{"formula": "Rb2OsRuF12", "sg": "C2", "xc": "r²SCAN", "remark": "doubtful: it includes the strain energy of another functional's geometry", "enthalpy of formation [eV per atom]": -2.14}
{"formula": "ordered CdSe0.2Te0.8", "sg": "I-4m2", "xc": "WC", "remark": "doubtful: it includes the strain energy of another functional's geometry", "enthalpy of formation [eV per atom]": -0.39}
{"formula": "BaScTi2O6", "sg": "P4/mmm", "xc": "PBEsol", "enthalpy of formation [eV per atom]": -3.07}
{"formula": "Ca2VO4", "sg": "Pbam", "case": "spins ferromagnetic", "xc": "BLYP", "remark": "doubtful: it includes the strain energy of another functional's geometry", "enthalpy of formation [eV per atom]": -3.10}
{"formula": "NiCoAl4", "sg": "P3m1", "xc": "LDA", "remark": "doubtful: it includes the strain energy of another functional's geometry", "enthalpy of formation [eV per atom]": -0.24}
{"formula": "Hf3Nb3Ru4Ir2", "sg": "P4/mmm", "xc": "HSE06", "enthalpy of formation [eV per atom]": -0.62}
{"formula": "CaY2ZrO6", "sg": "R3", "xc": "RPA@r2SCAN", "enthalpy of formation [eV per atom]": -3.70}
{"formula": "SbAlCl6", "sg": "C2/m", "xc": "PET-OMat-S+D3(BJ) (machine-learned potential)", "enthalpy of formation [eV per atom]": -1.45}
{"formula": "Pb4SSe2Te", "sg": "P4mm", "xc": "PBEsol", "enthalpy of formation [eV per atom]": -0.47}
{"formula": "Hf3Rh2PtAl3", "sg": "P-62m", "xc": "SevenNet-0 (machine-learned potential)", "remark": "doubtful: it relaxed to a cell whose proportions differ from the given one's by over 8%", "enthalpy of formation [eV per atom]": -0.95}
{"formula": "Mg2Cu", "sg": "Fm-3m", "xc": "RPA@r2SCAN", "enthalpy of formation [eV per atom]": 0.08, "measured": "Mg2Cu (Fddd): formation enthalpy -28.8 kJ/mol, or -0.0995 eV/atom (298 K)"}
{"formula": "SrPdIrAl5", "sg": "Imm2", "xc": "PBEsol", "enthalpy of formation [eV per atom]": -0.64}